| Compound | Symmetry | System | Method | Result |
|---|---|---|---|---|
| AsNaO5Te | P-1, triclinic | - | HSE06 | formation enthalpy -1.38 eV/atom |
| CdNa2STe (11-20) | P3m1, trigonal | 9.1 Å film | r2SCAN | electron affinity (EA) 2.60 eV |